DFT (PBEsol) predicts that S randomly substituted for Al in AlNi (Pm-3m) (24% of Al sites, equivalent to 11.8 per 100 total lattice sites) (remark: the lattice partly rebuilt itself on relaxing; not fully relaxed) has a shortest distance from S to the nearest S of 2.71 Å, a shortest distance from S to the nearest Al of 2.29 Å, a shortest distance from S to the nearest Ni of 2.11 Å, a shortest distance from Al to the nearest Al of 2.59 Å, a shortest distance from Al to the nearest Ni of 2.29 Å and a shortest distance from Ni to the nearest Ni of 2.44 Å.